DFT results

compound; system; method; remark; result
gaseous Zr(NH2)2(NMe2)2; name: diamidobis(dimethylamido)zirconium; r²SCAN-D4//ωB97X-D3(BJ); "not checked against measurements; more diffuse functions might bind the anion more; the ion is at best metastable"; "adiabatic electron affinity -0.39 eV; anion vertical detachment energy 0.28 eV"
gaseous Si(iPr)F2; name: difluoro(isopropyl)silicon; ωB97M-V//ωB97X-D3(BJ); -; adiabatic electron affinity 1.79 eV
gaseous SiH2(NMe3); name: dihydrido(trimethylamine)silicon; B2GP-PLYP-D3(BJ)//ωB97X-D3(BJ); "not checked against measurements; the ion is at best metastable; a dipole-bound anion wouldn't show in this basis"; adiabatic electron affinity (the anion is in loosely held pieces) -0.23 eV
gaseous SiMe2(nPr); name: dimethyl(propyl)silicon; r²SCAN-D4//ωB97X-D3(BJ); this method's mean absolute error is over its lab check's limit; adiabatic electron affinity 0.79 eV
gaseous Zr(OMe)3(SMe); name: (methanethiolato)trimethoxozirconium; r²SCAN-D4//ωB97X-D3(BJ); "not checked against measurements; the ion is at best metastable; a dipole-bound anion wouldn't show in this basis"; adiabatic electron affinity -0.01 eV
gaseous ZrF2(OH)2; name: difluorodihydroxozirconium; CCSD(T)//ωB97X-D3(BJ); "not checked against measurements; the ion is at best metastable; a dipole-bound anion wouldn't show in this basis"; adiabatic electron affinity -0.11 eV
gaseous MoCp2(NH2)2; name: diamidobis(cyclopentadienyl)molybdenum; B2GP-PLYP-D3(BJ)//ωB97X-D3(BJ); "not checked against measurements; a ground state's spin is unsure"; "adiabatic electron affinity 0.23 eV; anion vertical detachment energy 1.07 eV"
gaseous Si(SiMe3)F3; name: trifluoro(trimethylsilyl)silane; B2GP-PLYP-D3(BJ)//ωB97X-D3(BJ); "not checked against measurements; the ion is at best metastable; a dipole-bound anion wouldn't show in this basis"; adiabatic electron affinity -0.55 eV
gaseous Ir(thf); name: (tetrahydrofuran)iridium; ωB97M-V//ωB97X-D3(BJ); "not checked against measurements; a ground state's spin is unsure"; adiabatic electron affinity (the anion is in loosely held pieces) 1.21 eV
gaseous SeO2Cl2; name: dichlorodioxoselenium; B2GP-PLYP-D3(BJ)//ωB97X-D3(BJ); -; adiabatic electron affinity 3.63 eV
gaseous HCOOMe; name: methyl formate; PBE0-D3(BJ)//ωB97X-D3(BJ); "not checked against measurements; the ion is at best metastable"; "adiabatic electron affinity (the anion is in loosely held pieces) -0.16 eV; anion vertical detachment energy (the anion is in loosely held pieces) 3.83 eV"
gaseous Rh(OMe); name: methoxorhodium; ωB97M-V//ωB97X-D3(BJ); "not checked against measurements; a ground state's spin is unsure; spin-contaminated"; adiabatic electron affinity 0.95 eV
gaseous SiHMe2Cl; name: chlorodimethylsilane; r²SCAN-D4//ωB97X-D3(BJ); "this method's mean absolute error is over its lab check's limit; the ion is at best metastable"; adiabatic electron affinity -0.58 eV
gaseous Mo(allyl); name: (allyl)molybdenum; B2GP-PLYP-D3(BJ)//ωB97X-D3(BJ); "not checked against measurements; a ground state's spin is unsure"; "adiabatic electron affinity 0.56 eV; anion vertical detachment energy 0.54 eV"
gaseous MoOBr; name: bromooxomolybdenum; CCSD(T)//ωB97X-D3(BJ); "not checked against measurements; a ground state's spin is unsure"; "adiabatic electron affinity 1.55 eV; anion vertical detachment energy 1.55 eV"
gaseous Mo(CO); name: carbonylmolybdenum; B2GP-PLYP-D3(BJ)//ωB97X-D3(BJ); "not checked against measurements; a ground state's spin is unsure"; "adiabatic electron affinity 0.78 eV; anion vertical detachment energy 0.79 eV"